* AlN, nearest-neighbor Zr_Al–V_N pair, charge +1, spin 1/2, about Cs symmetry, nucleus: Al with 4 N at 1.89 to 1.90 Å, 3.19 Å from the atom with the most spin: PBEsol on HSE06 geometries quadrupole coupling eQVzz/h of ²⁷Al 1.15 MHz, net spin on the atom (in its Voronoi cell) 0.033 electrons